First-principles data

| Formula | Case | Functional | Remark | Result |
|---|---|---|---|---|
| Si–O bond cleavage in Si(OSiH3)(OH)2-OSiH3 (a cluster model of SiO2) by H3PO4 in aqueous solution | plus 3 explicit H2O, etchant conc. 1 M, proceeding associatively | r2SCAN-D4/SMD//B3LYP-D4 | this method missed its lab check; the change with temperature is unreliable | log10 of the Eyring rate per bond in s⁻¹ (80 °C, 1 mol/L of etchant) 2.0; log10 of the Eyring rate per bond in s⁻¹ (160 °C, 1 mol/L of etchant) 1.9 |
| aqueous oxidation of the Si-Si bond of Si(SiH3)(OH)2-SiH3 (a cluster model of silicon) by peracetic acid with HF | 3 more explicit waters, c(etchant) = 1 mol/L, etchant preassembled, oxidation in multiple steps | PBE0-D3(BJ)/SMD//B3LYP-D4 | this method missed its lab check; the change with temperature is unreliable | log10 of the Eyring rate per bond in s⁻¹ (80 °C, 1 mol/L of preassociated etchant) 1.4 |
| the aqueous cleavage of the Zr-O bond of Zr(OH)2F-OZr(OH)3 (a cluster model of ZrO2) by water | 3 further explicit waters, in pure water, hydrolysis | ωB97M-V/C-PCM//B3LYP-D4 | this method missed its lab check; the change with temperature is unreliable; the metal has fewer neighbors than in many solids, so may react far more easily than its film; the metal may hold too few waters; ωB97M-V's barriers on metals are below measured ones; forms with a further bridge, which can be much lower, were left out | log10 of the Eyring rate per bond in s⁻¹ (80 °C, in pure water) 2.1; log10 of the Eyring rate per bond in s⁻¹ (160 °C, in pure water) 3.9 |
| the aqueous cleavage of the Si-Si bond of SiH3-SiH3 (a cluster model of silicon) by HF | 3 further explicit waters, etchant at 1 mol/L, associative path | PBE0-D3(BJ)/SMD//B3LYP-D4 | this method missed its lab check; the change with temperature is unreliable | log10 of the Eyring rate per bond in s⁻¹ (80 °C, 1 mol/L of etchant) -4.3 |